Calculated properties

Calculations on the (100) surface of In4GaAs5 (Imm2) (8.6 Å film) with PBEsol (remark: doubtful: it includes the strain energy of another functional's geometry) yield a surface energy per unit area of 0.59 J m⁻².
Calculations on the (110) surface of HfPtBi (I4mm, #107) (9.7 Å film) with PBE yield an average distance from each atom to its closest neighbor of 2.811 Å, a separation of the film's two opposite outermost atomic planes of 7.458 Å and a minimum atomic pair distance r_min of 2.589 Å.
Calculations on the (001) surface of MoFe2B4 (Immm, #71) (18.8 Å film) with PBEsol yield a magnetic moment per atom of 0.28 μB per atom.
With HSE06, we obtain for the (11-20) surface of In2GaAs3 (P3m1, #156) (8.4 Å film) a calculated VBM–CBM gap of 1.64 eV.
Calculations on a (101) film of RbInTe2 (about 8 Å thick) with rVV10 yield an ionisation energy of 4.68 eV.
Calculations on HfTa2C3 (P-3m1, #164) with PBEsol yield a C33 of 569.8 GPa and a C44 of 265.0 GPa.
Calculations on the (100) surface of K2CdSiSe4 (I-4, #82) (11.3 Å film) with PBE yield an ionisation energy of 5.27 eV.
Calculations on the (100) surface of GaNbO4 (I-4m2, #119) (7.6 Å film) with HSE06@PBE yield a calculated minimum direct band gap of 5.116 eV.
Calculations on Al3InC2O2 (P3m1) with r2SCAN (remark: doubtful: it includes the strain energy of another functional's geometry) yield an energy of mixing ΔE_mix (reference states: In2CO and Al2CO, both in space group P3m1) of 102.0 meV/atom.
Calculations on the (0001) surface of omega-Hf (13.1 Å film) with MACE-MPA-0 (machine-learned potential) yield a surface energy per unit area of 1.87 J m⁻².
Calculations on a neutral zinc monovacancy (V_Zn) in Mg2ZnO3 (Immm, #71) (30-atom cell, from the pure elements) with MACE-MPA-0+D3(BJ) (machine-learned potential) yield a formation energy E_f of 3.65 eV.
With r2SCAN, we obtain for In6AlGaP8 (Pm, #6) an average electron effective mass of 0.13 m_e.